Formula  Space group  Case  Method  Volume per atom [Å^3/atom]
Hf2Ti2C3N  R3m  +1.6% uniaxial strain along [1-100]  PET-OMAD-S (machine-learned potential)  11.0